DFT results

Y2RbCsSe4 [P-6m2], (11-20) surface, film thickness 8.4 Å by HSE06 hybrid DFT -> surface energy 0.47 J/m^2
Ir2SrAs2 [I4/mmm], (100) surface, film thickness 6.1 Å by r2SCAN+SOC (remark: doubtful: it includes the strain energy of another functional's geometry) -> surface energy 1.10 J/m^2
Al6PAs5 [C2], (100) surface, film thickness 12.0 Å by HSE06 hybrid DFT -> surface energy 0.82 J/m^2
MoNb [Pm-3m], (110) surface, film thickness 13.6 Å by WC (remark: doubtful: it includes the strain energy of another functional's geometry) -> surface energy 2.94 J/m^2
Zn3CuHf4 [P4/mmm], (110) surface, film thickness 11.4 Å by BEEF-vdW (remark: doubtful: it includes the strain energy of another functional's geometry) -> surface energy 1.80 J/m^2
MgVO3 [Cmcm], (110) surface, 14.0 Å film by r2SCAN meta-GGA -> surface energy 1.29 J/m^2
SnZnO3 [Pnc2], (010) surface, film thickness 15.6 Å by r2SCAN meta-GGA -> surface energy 1.32 J/m^2
Al7Cu2Ca3 [C2/m], (100) surface, film thickness 4.5 Å by r2SCAN meta-GGA -> surface energy 1.07 J/m^2
SnSr4P [P4/mmm], (101) surface, film thickness 17.4 Å by WC (remark: doubtful: it includes the strain energy of another functional's geometry) -> surface energy 0.45 J/m^2
NiLuLiGe [F-43m], (110) surface, film thickness 6.5 Å by PET-OMat-S (machine-learned potential) -> surface energy 0.90 J/m^2
Pt4Ta [I4/m], (101) surface, film thickness 13.3 Å by r2SCAN+SOC (remark: doubtful: it includes the strain energy of another functional's geometry) -> surface energy 2.38 J/m^2
MnLiF4 [P2_1/c], (110) surface, film thickness 8.5 Å by WC (remark: doubtful: it includes the strain energy of another functional's geometry) -> surface energy 0.60 J/m^2
USb [Fm-3m], (110) surface, film thickness 8.6 Å by DFT (PBEsol) -> surface energy 1.34 J/m^2
ZrCaO3 [R-3], (0001) surface, film thickness 10.1 Å by SevenNet-0 (machine-learned potential) -> surface energy 0.76 J/m^2
Mo5Ta2 [R-3m], (10-11) surface, film thickness 11.4 Å by PET-OMat-S (machine-learned potential) -> surface energy 3.17 J/m^2
Cu2NiRu [R3m], (11-20) surface, film thickness 5.1 Å by SevenNet-0 (machine-learned potential) -> surface energy 1.89 J/m^2
Ga2LaGe2 [P-3m1], (11-20) surface, film thickness 8.8 Å by DFT (PBEsol) -> surface energy 0.88 J/m^2
SnPt2Y2 [P4/mbm], (100) surface, film thickness 3.8 Å by DFT-LDA (remark: doubtful: it includes the strain energy of another functional's geometry) -> surface energy 1.58 J/m^2
antiperovskite Sr3GeO [Pnma], (001) surface, film thickness 3.5 Å by HSE06 hybrid DFT (remark: doubtful: it includes the strain energy of another functional's geometry) -> surface energy 0.67 J/m^2
MgCdS2 [R3m], (11-20) surface, 4.1 Å film by DFT (PBEsol) -> surface energy 0.45 J/m^2
Ti3Nb2C5 [C2/m], (100) surface, film thickness 13.3 Å by PET-OMAD-S (machine-learned potential) -> surface energy 3.94 J/m^2
Zn2Hg2S3Te [P3m1], (11-20) surface, film thickness 8.1 Å by MACE-MPA-0 (machine-learned potential) -> surface energy 0.06 J/m^2
NiIrY2 [P2_1/m], (010) surface, film thickness 6.1 Å by DFT (PBEsol) -> surface energy 1.57 J/m^2
AlIn2P3 [Cmc2_1], (110) surface, film thickness 11.9 Å by HSE12s (remark: doubtful: it includes the strain energy of another functional's geometry) -> surface energy 0.67 J/m^2